Simulation summary

With LDA+SOC, we obtain for ordered Ba₀.₅Ca₀.₅AgAs (space group #164) (under biaxial strain of +2% in the (11-20) plane) a ΔE vs. the undeformed cell of 6.284 meV atom⁻¹ and a direction-averaged in-plane stress σip (positive for tension) of 2.113 GPa. Calculations on Al₂In₂N₃P (space group #8) (uniaxial strain ε = +1% along [001]) with r2SCAN yield a ΔE vs. the undeformed cell of 0.805 meV atom⁻¹ and a uniaxial stress σ (positive in tension) of 1.667 GPa. Calculations on scheelite-type CaMoO4 (space group I41/a) (+1% biaxial strain in the (001) plane) with optB86b-vdW+U yield a ΔE vs. the undeformed cell of 1.167 meV atom⁻¹ and a direction-averaged in-plane stress σip (positive for tension) of 1.664 GPa. Calculations on 2-manganese tetraphosphide (under biaxial strain of +1% in the (010) plane) with LDA yield a ΔE vs. the undeformed cell of 3.567 meV atom⁻¹ and a direction-averaged in-plane stress σip (positive for tension) of 4.111 GPa. With PET-OMAD-S+D3(BJ) (machine-learned potential), we obtain for AsGa₄In₂NP₄ (space group #1) (under biaxial strain of -0.5% in the (100) plane) a ΔE vs. the undeformed cell of 0.425 meV atom⁻¹ and a direction-averaged in-plane stress σip (positive for tension) of -0.697 GPa. Calculations on AuGaSe₂ (space group #84) (under biaxial strain of -1% in the (110) plane) with LDA yield a ΔE vs. the undeformed cell of 0.970 meV atom⁻¹ and a direction-averaged in-plane stress σip (positive for tension) of -0.507 GPa. With SevenNet-0 (machine-learned potential), we obtain for ordered In₀.₅Ga₀.₅As₀.₅Sb₀.₅ (space group #99) (under biaxial strain of +0.75% in the (001) plane) a ΔE vs. the undeformed cell of 0.237 meV atom⁻¹ and a direction-averaged in-plane stress σip (positive for tension) of 0.199 GPa. Calculations on Al₃CuNbTa (space group #160) (+2% strain along [1-100], no Poisson relaxation) with PBEsol yield a ΔE vs. the undeformed cell of 5.696 meV atom⁻¹ and a uniaxial stress σ (positive in tension) of 6.032 GPa. Calculations on B₃P₂Sb (space group #156) (under biaxial strain of +0.75% in the (0001) plane) with revTPSS yield a ΔE vs. the undeformed cell of 1.596 meV atom⁻¹ and a direction-averaged in-plane stress σip (positive for tension) of 2.519 GPa. With LDA, we obtain for O₆Ru₂Sr (space group #162) ([1-100]–[0001] shear strain: +1.5%) a ΔE vs. the undeformed cell of 0.415 meV atom⁻¹ and a shear stress τ of 0.677 GPa. Calculations on ordered Mg₀.₂Zn₀.₈Se₀.₄Te₀.₆ (space group #119) (uniaxial strain ε = +2.4% along [001]) with PBEsol yield a ΔE vs. the undeformed cell of 1.771 meV atom⁻¹ and a uniaxial stress σ (positive in tension) of 0.961 GPa. Calculations on Al₂As₂InN (space group #156) (under biaxial strain of -1.5% in the (0001) plane) with PBEsol yield a ΔE vs. the undeformed cell of 5.145 meV atom⁻¹ and a direction-averaged in-plane stress σip (positive for tension) of -2.686 GPa. With r2SCAN, we obtain for Y2ScInN4 (space group P4/mmm) (-1% biaxial strain in the (001) plane) a ΔE vs. the undeformed cell of 3.421 meV atom⁻¹ and a direction-averaged in-plane stress σip (positive for tension) of -3.929 GPa. Calculations on SiC (silicon carbide) (space group #65) ([010]–[100] shear strain: +4.5%) with GFN1-xTB (tight binding) yield a ΔE vs. the undeformed cell of 1.308 meV atom⁻¹ and a shear stress τ of 0.619 GPa. With PBEsol, we obtain for LaLuO₃ (lanthanum lutetium oxide) (space group #62) (under biaxial strain of +1% in the (001) plane) a ΔE vs. the undeformed cell of 2.160 meV atom⁻¹ and a direction-averaged in-plane stress σip (positive for tension) of 2.378 GPa. Calculations on BiMgO₃ (space group #148) (ε_biax = +2% in the (10-10) plane, all other strains zero) with MACE-MPA-0 (machine-learned potential) yield a ΔE vs. the undeformed cell of 9.527 meV atom⁻¹ and a direction-averaged in-plane stress σip (positive for tension) of 5.210 GPa.